Computed values

Cu<sub>2</sub>MoSe<sub>4</sub> (I-42m) by rVV10 → average volume per atom 24 Å³/atom